Calculated properties

DFT (r2SCAN) predicts that TaMo3 (space group Immm) has a volume of 16 Å³ per atom. DFT (r2SCAN) gives Rh2HoP2 (space group P4/nmm) a density of 9.13 g/cm³, an energy above competing phases of 67 meV/atom and a states at Fermi level of 0.43 per eV per atom. Meep, on r2SCAN predicts that Al3Pu (space group Pm-3m) has a wire-grid extinction ratio at 365 nm of 31.8 dB and a wire-grid transmittance at 365 nm of 66 %. DFT (r2SCAN) predicts that GeSiS3 (space group P21/c) has a theoretical band gap of 2.6 eV. DFT (r2SCAN) predicts that CrBa3O6 (space group Cmc21) has an energy of formation of -2.6 eV per atom. DFT (r2SCAN) predicts that Ga3Pt3Mg (space group Ia-3d) has a net moment of 0.0 μB per atom. Boltzmann equation in r2SCAN+rVV10 gives chalcopyrite GaAgTe2 a share of the lattice thermal conductivity that is tunnelling between modes at 300 K by the Boltzmann equation in r2SCAN of 5.78 %, a ratio of the best direction's lattice thermal conductivity to the worst's at 300 K by the Boltzmann equation in r2SCAN of 1.03, a lattice thermal conductivity in its worst direction at 300 K by the Boltzmann equation in r2SCAN of 1.53 W/(m K), a mean width of the phonons, as a share of their frequency, at 300 K by the Boltzmann equation in r2SCAN of 3.31 % and a mean lattice thermal conductivity in r2SCAN with dispersion forces at 300 K of 1.56 W/(m K). As measured, it has a thermal conductivity of 1 W/(m K) (chalcopyrite, 300 K). r2SCAN+rVV10 predicts that InPrSr2Te5 (space group Cmc21) has an electron mass in the lightest direction of 0.17 mₑ, an electron mass in the heaviest direction of 10.97 mₑ, a density-of-states mass of the electrons of 0.55 mₑ, an electrons' distance to the next band at their edge of 0.23 eV, an electrons' least distance to the next band, among the states near their edge of 0.16 eV and a distance from the electrons' edge to the other spin's of 0.00 eV.